[MACE-MPA-0 (machine-learned potential)] ScInS2 (#194): lowest optical-branch frequency at the BZ center (negative for an imaginary mode) = 33.42 1/cm
[AM05] Sr3NbSn2O9 (P-3m1): E_form = -2.42 eV atom⁻¹
[r2SCAN] BaSe3 (#12): E_form = -1.15 eV atom⁻¹
[PBEsol] In3Ga2AlAs6 (P3m1): G_H = 30.76 GPa, Young's modulus E in the Hill approximation = 78.99 GPa, elastic constant C11 = 103.7 GPa, elastic constant C12 = 42.93 GPa, elastic constant C13 = 32.04 GPa, elastic constant C33 = 127.7 GPa
[optB88-vdW] TaNiGa (F-43m), +2% biaxial strain in the (001) plane, other dimensions held (remark: without LO-TO splitting): highest optical phonon frequency at Γ = 246 1/cm
[MACE-MPA-0 (machine-learned potential)] Nb4Rh4Sn3Sb (#215), on the lattice of Nb4Rh4Bi3Sb: lowest optical-branch frequency at the BZ center (negative for an imaginary mode) = 99.84 1/cm
[HSE06] AuLi2Zn (#216): calculated energy band gap = 0.00 eV
[r2SCAN] Ba6GeO8 (#225): volume per atom = 20.2 Å3/atom